Simulation summary

| Compound | Space group | Theory | Electron-phonon resistivity at 300 K [μΩ-cm] |
|---|---|---|---|
| CaNiSn3 | I4mm, #107 | DFT (r2SCAN) | 24.2 |
| Ta2W2Mo | I4mm | DFT (r2SCAN) | 4.8 |
| La2CdSi2 | Immm, #71 | DFT (PBEsol) | 85.8 |
| Zr4CN2 | I-4m2, #119 | DFT (PBEsol) | 40.1 |